Simulation summary

According to DFT-r2SCAN, MoW<sub>4</sub>Nb<sub>2</sub>Ta (space group R-3m) has a density of states within about 0.2 eV of the Fermi energy of 0.473 states/eV per atom, a modulus of rigidity (Hill average) of 103.9 GPa, a Young's modulus E in the Hill approximation of 275.0 GPa, an elastic stiffness constant C<sub>11</sub> of 383.9 GPa, an elastic stiffness constant C<sub>12</sub> of 194.8 GPa and an elastic stiffness constant C<sub>13</sub> of 196.3 GPa.